{"compound": "ordered GeSe₀.₇₅S₀.₂₅", "space_group": "Pmn2₁, orthorhombic", "method": "r²SCAN", "effective electron mass in the c direction [m0]": 0.32, "electron m* (∥ a) [m0]": 0.45, "me* along b [m0]": 0.81}